Computed values

At the MACE-MPA-0 (machine-learned potential) level, the (10-10) surface of Ba2TiNbS6 (space group P-3m1) (11.7 Å film) shows a surface energy of 0.2 J/m².

According to r2SCAN+rVV10, BiSbSeTe2 (space group R3m) has a hole mass (harmonic mean over directions) of 0.074 m_e.

According to GGA-PBE, tetragonal ordered Ba₀.₅Sr₀.₅TiO₃ (space group P4mm) has a calculated widest gap near the Fermi level of 1.806 eV and a calculated gap between filled and empty levels of 1.806 eV. In the lab, Ba0.5Sr0.5TiO3 (alloy, Pm-3m) shows an optical gap of 3.05 eV (film, spin-coated at 5500 rpm on Si(100), annealed 850 C, reflectance Tauc plot).

At the SevenNet-l3i5 (machine-learned potential) level, hexagonal Mn₃Sn(0001) (space group P6₃/mmc) (6.5 Å slab) shows a surface energy of 1.2 J/m².

At the LDA level, a neutral Mg vacancy in Mg2Ga3AlO8 (space group Imm2) (28-atom cell, from the pure elements) shows a formation energy of 9.5 eV.

At the HSE03 level, a sheet of GeBi2Te4 (space group R-3m) (2 layers) shows a calculated band gap of 0.9 eV. In the lab, bulk GeBi2Te4 (trigonal, R-3m) shows a band gap of 0.19 eV.

At the LDA level, the (11-20) surface of ScGaN2 (space group P3m1) (6.7 Å film) shows an ionization energy of 4.7 eV.

According to GGA-PBEsol, a neutral Cd-on-Al antisite in ZnCdAl4O8 (space group F-43m) (28-atom cell) (remark: doubtful) has a net spin moment of the cell of 0.475 μB and a largest spin moment on one atom of 0.097 μB.

According to GGA-PBE, orthorhombic PbGeO₄ (space group Cmmm) has a formation energy of -1.1 eV per atom.

At the PBE0@PBE level, rhombohedral ordered LiCd₀.₅Zn₀.₅P(11-20) (space group R3m) (6.3 Å slab) shows a calculated smallest direct gap of 2.303 eV.

According to RPBE, orthorhombic SnGeSi(100) (space group Ima2) (H-terminated 8.2 Å slab) has an ionization energy of 4.4 eV.

At the GW (G₀W₀@PBE) level, rhombohedral germanium(II) sulfide (GeS) (space group R3m) shows a calculated band gap of 0.7 eV. Measurements on GeS (phase not stated) find a band gap of 1.65 eV (indirect, bulk).

At the PET-OMat-S (machine-learned potential) level, VCr3Te6 (space group R-3) shows an elastic constant C44 of 40.91 GPa, a highest zone-centre vibration of the computed cell of 225.6 cm⁻¹, a Poisson's ratio (Hill average) of 0.211, a longitudinal speed of sound in a polycrystal of 3.680 km/s, a transverse speed of sound in a polycrystal of 2.227 km/s and an elastic Debye temperature of 251.1 K.

According to MACE-MPA-0+D3(BJ) (machine-learned potential), tetragonal ZrSnO₄(001) (space group I4₁/amd) (6.9 Å slab) has a surface energy of 1.7 J/m².

At the PBE+D3(BJ) level, a two-dimensional (2D) nanosheet of copper(I) gallium oxide (CuGaO₂) (remark: doubtful) shows a work function of 4.9 eV.

According to GGA-PBE, orthorhombic TaNb₂C₃(001) (space group Immm) (9.5 Å slab) has a surface energy of 2.9 J/m².

According to GGA-PBEsol, Ca at the La position (CaLa) in tetragonal LaAgPb₅ (space group P4/mmm) (substitution level 1/4) has a substitution energy of 0.3 eV.

According to r²SCAN, Sc at the Ca position (ScCa) in tetragonal CaMgF₄ (space group P4/mmm) (substitution level 1/4) has a net spin moment of the cell of 0.968 μB and a largest spin moment on one atom of 0.764 μB.

At the SCAN level, Cd substituting for Al (next to 3 Ag, 6 Al, 4 Co and 1 Ru) in Ru2Co3AgAl6 (space group P-3m1) (16.7% Cd) (remark: doubtful) shows a density of states within about 0.4 eV of the Fermi level of 0.325 states/eV per atom, a spin polarisation near the Fermi level of -0.80 %, a net spin moment of the cell of 1.764 μB and a largest spin moment on one atom of 1.528 μB.

According to LDA, the (100) surface of Si3Ge2Sn (space group Imm2) (4.0 Å film, hydrogen-capped) has an ionization energy of 4.8 eV.

At the PET-OMat-S+D3(BJ) (machine-learned potential) level, Ag substituting for Hf in TiHfO4 (space group F-43m) (1 in 4) shows a substitution energy of 13.8 eV.

At the GGA-PBEsol level, orthorhombic ordered Mg₀.₅Cd₀.₂₅Zn₀.₂₅O (space group Pmm2) (remark: doubtful: the cell and its end members may not have kept one structure) shows an energy of mixing from Mg3ZnO4 and Cd3ZnO4 in the Pmmm structure of 48.14 meV/atom.

At the HSE06@PBE level, the (11-20) surface of SrGaSiH (space group P3m1) (6.3 Å film) shows a calculated band gap of 0.4 eV.

At the PET-MAD-S 1.6 (machine-learned potential) level, tetragonal Cs₂NaAgF₆ (space group I4/mmm) (remark: doubtful: the cell and its end members may not have kept one structure) shows an energy of mixing from CsAgF3 and CsNaF3 in the I4/mcm structure of -144.7 meV/atom.